Simulation summary

* amorphous SiO2 with 4.1×10¹⁴ OH/cm², reaction Ru(acac)2(CO)2 → Ru(acac)2(CO)* + CO (Ru(acac)2(CO)2 = bis(acetylacetonato)dicarbonylruthenium) at a full inhibitor layer of acetic acid (bound by AcOH + OH* → C2H3O2* + H2O; 3.4 per nm²), 1.45 nm² periodic slab model: r2SCAN+rVV10 (remark: an unconfirmed saddle; one patch of a glass that a learned potential made; the slab has a lower form) transition-state Bader charge of the reacting O atom -1.67 e, transition-state Bader charge of the reacting Ru atom 1.38 e, transition-state Bader charge of the reacting C atom 1.19 e